Simulation summary

Task: estimate the r²SCAN+U result for CrFeTeO6 (P42nm).
Answer: G-modulus 108 GPa, tensile modulus 277 GPa, Poisson ratio 0.28, density ρ 5.76 g cm⁻³, bulk modulus (K) 210 GPa and elastic anisotropy (universal index) 1.3

Task: estimate the r2SCAN result for PtIrLa (Imma).
Answer: G-modulus 41.3 GPa, tensile modulus 112 GPa, Poisson ratio 0.36, density ρ 12.9 g cm⁻³, bulk modulus (K) 118 GPa and elastic anisotropy (universal index) 1.0